| Compound | Symmetry | System | Method | Lattice thermal conductivity [W/(m K)] | Isotopically pure lattice thermal conductivity [W/(m K)] | Lattice thermal conductivity in 100 nm grains [W/(m K)] | Lattice thermal diffusivity [mm²/s] | Isochoric heat capacity [MJ/(m³ K)] | Heat capacity weighted anharmonic linewidth percent of frequency |
|---|---|---|---|---|---|---|---|---|---|
| AgMg2GaS4 | I-42m | at 300 K | DFT (r2SCAN) | 3.5 | 3.5 | 2.1 | 2.1 | 1.67 | 2.0 |